CsCNSe (Pnma), (010) surface, 6.3 Å film / PBEsol / ionization potential: 5.31 eV
ScAlO3 perovskite(100) slab (No. 62), 5.2 Å thick film / LDA / ionization potential: 6.22 eV
SrCoTeO5(110) slab (No. 15), 10.4 Å thick film / r2SCAN+rVV10 / ionization potential: 4.53 eV
ordered In0.2Ga0.8P0.2Sb0.8(11-20) slab (No. 160), 8.6 Å thick film / BLYP / ionization potential: 4.27 eV